Simulation summary

Formula  Symmetry  Case  Functional  Remark  Result
AlInSe4  C2/m  -  HSE06+D3(BJ)  doubtful: it includes the strain energy of another functional's geometry  energy of mixing from InSe2 and AlSe2 in the C2/m structure 22.22 meV/atom
Pb2ScTaO6  P4/mmm  -  r2SCAN  doubtful  mean electron effective mass 0.47 electron masses
Sr2AlNbO6  I4/m  -  PBEsol  -  lowest optical phonon at the zone centre (negative if imaginary) 17.98 cm⁻¹; mean electronic relative permittivity 4.637; long-wavelength refractive index (mean over directions) 2.153; birefringence (extraordinary less ordinary index) 0.001
rhombohedral KNbO3  -  under uniaxial strain of +0.75% in the [1-100] direction  TM  doubtful: the cells may differ in a second way, such as a distortion that only some of them made, so their differences needn't come from the stated change  energy relative to the unstrained cell 0.026 meV/atom; uniaxial stress, positive in tension 0.351 GPa
KRbIn2As2O  Cm  -  WC  -  volume 27 Å³ per atom
VSTe  P3m1  -  rVV10  -  lowest optical phonon at the zone centre (negative if imaginary) 19.19 cm⁻¹
In2GaAsSb2  I-4m2  -  PBE0  -  theoretical band gap 0.7 eV
MnFeCo2Ni8  Fmm2  -  r2SCAN  -  mean distance from Mn to its 12 nearest neighbours 2.511 Å
GdAsO4  I41/amd  +3.38% shear strain between [110] and [001]  SOGGA11  -  largest spin moment on one atom 6.784 μB; energy relative to the unstrained cell 1.717 meV/atom; shear stress 1.076 GPa
SnW4S3Se7  P3m1  -  GFN1-xTB (tight binding)  -  volume 18 Å³ per atom
CdSnSeO6  P312  -  LDA+U  -  volume 12 Å³ per atom
SiGe  I2_12_12_1  -  PET-MAD-S 1.6 (machine-learned potential)  -  volume 21 Å³ per atom